DFT results

Crystal & Symmetry & System & Theory & Result \\
\hline
AgSb & I4$_{1}$/amd, #141 & - & PBEsol & N(E) within ~0.2 eV of E$_{F}$ 0.448 states/eV per atom; Drude ħω_p (rms average over x, y and z) 6.537 eV; unscreened plasma energy in the basal plane 5.831 eV; c-axis Drude plasma frequency 7.759 eV; bulk resistivity × MFP, directional mean 10.66 10⁻¹⁶ Ω m²; ρλ figure of merit for basal-plane transport 12.87 10⁻¹⁶ Ω m² \\
LaPdMnGe$_{2}$ & I-4m2, #119 & +2% biaxial strain in the (110) plane & GAM & N(E) within ~0.2 eV of E$_{F}$ 0.471 states/eV per atom; spin polarization around the Fermi energy -17.17 %; largest local magnetic moment (spin contribution) 3.978 μB; strain-induced change in total energy 6.419 meV/atom; mean in-plane stress σ$_{∥}$ (positive = tensile) 3.024 GPa \\
TaV$_{2}$Si$_{6}$ & C222, #21 & - & MS-PBEl & N(E) within ~0.2 eV of E$_{F}$ 0.465 states/eV per atom \\
MgYCu$_{2}$ & P4/mmm, #123 & on the lattice of MgScCu2 & LDA & N(E) within ~0.2 eV of E$_{F}$ 0.528 states/eV per atom; mean Fermi velocity ⟨v$_{F}$⟩ 5.683 10⁵ m/s \\